GGA-PBEsol gives As4 Co2 La2 Ni1 Pt1 [C222] an average distance between Pt and its 4 nearest neighbours of 2.471 Å.
r²SCAN predicts that NiPt2B3 [C2/m] has an average distance between Pt and its 4 nearest neighbours of 2.134 Å and an average distance between Ni and its 4 nearest neighbours of 2.014 Å.